[r²SCAN] Th₄CaAs₅ (Immm), (010) facet: work function φ = 2.94 eV
[r²SCAN] Al₆Co₅ (Immm), (101) facet: work function φ = 4.25 eV
[r²SCAN+rVV10] GaCu₃Te₄ (Pmn2₁), (010) facet: work function φ = 5.48 eV
[r²SCAN+rVV10] NiHf₂As (P2₁/m), (111) facet, spin-restricted: work function φ = 3.98 eV
[r²SCAN] Al₄SrLi₈ (I4/mmm), (112) facet: work function φ = 3.10 eV
[PBEsol] Sn₂AlZr₅ (I4/mcm), (001) facet: work function φ = 3.73 eV
[r²SCAN] Y6PtS5 (C2/m), (131) surface: work function φ = 2.73 eV
[r²SCAN] In₃O₄ (Fd3̄m), (100) facet: work function φ = 3.60 eV